[r2SCAN] AlN4Ti3 (Pm-3m, No. 221), neon dissolved at low concentration: N-site substitutional solution enthalpy of Ne = 4.95 eV, enthalpy of solution of Ne substituting for N at the solubility limit = 4.95 eV, Ne_N defect relaxation volume ΔV_rel = 9.7 Å³